DFT results

With hybrid DFT (HSE06), we obtain for a La–Nb defect pair (La_Zr–Nb_Zr) in monoclinic ZrO2 (space group P2_1/c, no. 14) (energetically preferred configuration in each charge state) (remark: the pair may not be bound; the supercell may bias an open shell's anisotropy; it may have changed its form; not checked against measurements) an ε(-1/-2) − E_VBM at -2% biaxial (001) strain of 4.851 eV.

Calculations on a F–Hf defect pair (F_O–Hf_Al) in corundum (Al2O3) (energetically preferred configuration in each charge state) with hybrid DFT (HSE06) (remark: the supercell may bias an open shell's anisotropy; its two charges lie on unlike sites or axes; a charge isn't stable at this strain; not checked against measurements) yield an ε(+1/0) − E_VBM at -2% biaxial (001) strain of 6.820 eV.